1. Zn2SnO4 (P4122) with W on 3.12% of the Zn sites (7.7×10²⁰ cm⁻³), periodic array of neutral dopants, site beside 6 O, at the undoped r2SCAN lattice, site symmetry 2, no spin-orbit coupling: r2SCAN (remark: not checked against measurements) mean energy of the majority-spin W d level in the conduction band relative to the VBM 2.50 eV, bottom edge of the W d level (majority spin) in the CB relative to the VBM 2.27 eV, top of the W d level in the majority-spin channel of the conduction band above the valence band maximum 2.66 eV, occupation of the majority-spin W d level in the conduction band 100 %, share on W of the majority-spin W d level in the conduction band 74 %
2. W_Ti-doped TiO2 anatase (I41/amd) at 3.12% Ti-site occupancy (9.1×10^20 cm^-3), neutral dopants in a periodic supercell, undoped r2SCAN lattice parameters, without SOC: TASK on r2SCAN geometries (remark: not checked against measurements) mean energy of the majority-spin W d level in the conduction band relative to the VBM 3.82 eV, bottom edge of the W d level (majority spin) in the CB relative to the VBM 3.78 eV, top of the W d level in the majority-spin channel of the conduction band above the valence band maximum 3.86 eV, occupation of the majority-spin W d level in the conduction band 0.0 %, share on W of the majority-spin W d level in the conduction band 30 %